{"compound": "Ru(10-11) with one Ru atom 2.3 Å below the surface replaced by Sn", "method": "r2SCAN+rVV10 on rescaled rev-vdW-DF2 geometries", "remark": "the same calculation in rev-vdW-DF2 missed its lab check on pure metals", "E_f(Sn_Ru) with μ_Sn from solid α-Sn and μ_Ru from solid Ru [eV]": 0.93, "segregation energy E_seg with respect to the same type of site at a depth of 4.4 Å (negative if this site is favoured) [eV]": 0.25}
{"compound": "4H-SiC", "system": "Pt in an interstitial position (Pt_{i}), 4H polytype, charge -1, spin 1/2, about C1 symmetry, nucleus: C with 4 Si at 1.85 to 1.89 Å, 1.85 Å from the atom with the most spin", "method": "r2SCAN on HSE06 geometries", "integrated spin magnetization in the atom's Voronoi volume [electrons]": 0.045}
{"compound": "HfSi2 (hafnium silicide)", "space_group": "Cmcm", "system": "freestanding [001]-oriented nanowire, 0.58 nm in diameter,, 6 atoms per repeat, as Hf2Si4, in a competing spin state with moments of up to 0.4 μB that sum to 0.8 μB", "method": "DFT (r2SCAN)", "remark": "its moments are unsure", "energy per 6-atom cell relative to the nonmagnetic state [eV]": -0.022}
{"compound": "W on Ga's site near the interface of amorphous HfO2 on amorphous InGa3Zn2O8", "system": "0.9 Å into the amorphous InGa3Zn2O8 from interface 2, at a site bonded to 4 O", "method": "hybrid DFT (HSE06)", "remark": "one site in one model; one charge is only metastable; the glass itself may hold the carrier", "vertical trap level ET − EV(a-InGa3Zn2O8) for charge 0 → +1 [eV]": 2.12, "reorganization energy in the final charge state, q = 0 → +1 [eV]": 1.14, "mass-weighted atomic displacement on charge capture or emission, ΔQ (+1/0) [amu^½ Å]": 3.6}